Crystal  Symmetry  Case  Method  Remark  Result
Ge₄SSe₃  Pmmm  -  HSE06  without LO-TO splitting  highest-frequency Γ mode without LO–TO splitting 195 cm-1
KLi₂F₃  Immm  -  PET-MAD-S 1.6 (machine-learned potential)  -  mean atomic volume 11.4 Å³/atom
CsLiCd₃O₄  Cm  -  r2SCAN  -  frequency of the lowest Γ-point optical mode (negative values denote imaginary frequencies) 57.10 cm-1
Pd₂AuIn₃  P3̄m1  -  rev-vdW-DF2  -  density of states N(E) averaged over approximately E_F ± 0.2 eV 0.268 states/eV per atom
silicon  Ia3̄  -3% biaxial strain in the (001) plane  SCC-DFTB (tight binding)  -  strain energy 24.19 meV/atom; average in-plane normal stress (+ tensile, − compressive) -7.252 GPa
Sc₂In₂GaN₅  R3m  -  PBEsol  without LO-TO splitting  highest-frequency Γ mode without LO–TO splitting 620 cm-1
Ca₄N₂ClI  R3̄m  +2.4% biaxial strain in the (11-20) plane  r2SCAN+D4  -  mean atomic volume 21.4 Å³/atom
Pb₂Sn₂Se₂TeS  Pmm2  -  PET-OMat-S (machine-learned potential)  -  max. Γ phonon freq. (computed cell) 186.1 cm-1
Pb₅Se₄Te  R3̄m  -  HSE06  -  ΔH_f -0.58 eV/atom
K2CdSnS4  C2  +1.6% uniaxial strain along [010]  AM05  -  mean atomic volume 29.3 Å³/atom
Al₄NAs₃  Amm2  +1% biaxial strain in the (010) plane  GFN1-xTB (tight binding)  doubtful: it relaxed to a cell whose proportions differ from the given one's by over 8%  mean atomic volume 18.5 Å³/atom
orthorhombic tungsten phosphide  -  -  WC  -  density of states N(E) averaged over approximately E_F ± 0.2 eV 0.405 states/eV per atom